| Compound | Method | Result |
|---|---|---|
| tetragonal ZnCN2(110) on a cubic Si(111) substrate | r2SCAN+rVV10 | shortest interatomic distance across the interface 1.84 Å |
| fcc Pd(100) on a tetragonal AgLaOS(102) substrate | r2SCAN+rVV10 | shortest interatomic distance across the interface 2.07 Å; interfacial dipole energy 1.00 eV |
| Fm-3m TiN(100) on Pnnm OsAs2(101) | r2SCAN+rVV10 | shortest interatomic distance across the interface 1.94 Å; interfacial dipole energy -1.31 eV |
| hexagonal WC(10-10) on an orthorhombic PbZrO3(001) substrate | r2SCAN+rVV10 | shortest interatomic distance across the interface 2.22 Å; interfacial dipole energy 1.55 eV |
| Fm-3m TiN(100) on P4/nmm LaSF(001) | r2SCAN+rVV10 | shortest interatomic distance across the interface 2.83 Å; interfacial dipole energy -1.49 eV |
| hexagonal YCu5(10-10) on a hexagonal CdS(10-10) substrate | r2SCAN+rVV10 | shortest interatomic distance across the interface 2.24 Å; interfacial dipole energy -0.901 eV |
| hexagonal Re(10-10) on an orthorhombic MgTe2O5(010) substrate | r2SCAN+rVV10 | shortest interatomic distance across the interface 1.78 Å; interfacial dipole energy -0.451 eV |
| Fm-3m Pd(110) on I-43m Pd16S7(110) | r2SCAN+rVV10 | shortest interatomic distance across the interface 2.29 Å |
| trigonal Ti2O(0001) on a SiO2(101) [P4_12_12] substrate | r2SCAN+rVV10 | shortest interatomic distance across the interface 2.08 Å; interfacial dipole energy -1.16 eV |
| delafossite PtCoO2(0001) on a cubic BaZrO3(110) substrate, fit 2 | r2SCAN+rVV10 | shortest interatomic distance across the interface 1.97 Å; interfacial dipole energy 1.24 eV |
| tetragonal TaP(001) on an orthorhombic Ag3AsS4(110) substrate | r2SCAN+rVV10 | shortest interatomic distance across the interface 2.32 Å; interfacial dipole energy -1.02 eV |
| cubic C(111) on a hexagonal ZnS(0001)A [4H polytype] substrate | r2SCAN+rVV10 | shortest interatomic distance across the interface 1.90 Å |
| fcc Pd(110) on an orthorhombic InGaN2(100) [wurtzite (11-20)] substrate | r2SCAN+rVV10 | shortest interatomic distance across the interface 2.08 Å; interfacial dipole energy 0.499 eV |
| Im-3m Ta(100) on I-42d AgGaS2(110) | r2SCAN+rVV10 | shortest interatomic distance across the interface 2.43 Å; interfacial dipole energy -0.803 eV |
| hexagonal LiPd(10-10) on a rhombohedral B(11-20) substrate | r2SCAN+rVV10 | shortest interatomic distance across the interface 2.12 Å; interfacial dipole energy 0.0134 eV |
| bcc W(100) on a tetragonal HfO2(001) substrate | r2SCAN+rVV10 | shortest interatomic distance across the interface 2.00 Å; interfacial dipole energy -0.329 eV |
| Fm-3m Au(111) on Cmc21 Al4CO4(110) | r2SCAN+rVV10 | shortest interatomic distance across the interface 2.31 Å; interfacial dipole energy -0.0703 eV |
| C15 YPt2(100) on an orthorhombic AlInN2(010) [wurtzite (10-10)] substrate | r2SCAN+rVV10 | shortest interatomic distance across the interface 2.13 Å; interfacial dipole energy -1.30 eV |
| fcc Al(110) on an orthorhombic Ag5SbS4(010) substrate | r2SCAN+rVV10 | shortest interatomic distance across the interface 2.20 Å; interfacial dipole energy -1.53 eV |
| P6/mmm TiB2(0001) on P63mc CdS(0001)A, fit 3 | r2SCAN+rVV10 | shortest interatomic distance across the interface 2.41 Å; interfacial dipole energy 0.977 eV |
| monoclinic Lu2WO6(100) on a rhombohedral InF3(01-12) substrate, fit 2 | r2SCAN+rVV10 | shortest interatomic distance across the interface 2.03 Å; interfacial dipole energy -1.99 eV |
| hexagonal Nb2AlC(10-10) on a cubic YNiBi(110) substrate | r2SCAN+rVV10 | shortest interatomic distance across the interface 2.55 Å; interfacial dipole energy 0.472 eV |
| tetragonal Hf2Si(211) on a cubic BP(110) substrate | r2SCAN+rVV10 | shortest interatomic distance across the interface 2.04 Å; interfacial dipole energy -1.09 eV |
| cubic YZn(100) on an orthorhombic BaCO3(101) substrate | r2SCAN+rVV10 | shortest interatomic distance across the interface 2.37 Å; interfacial dipole energy 2.38 eV |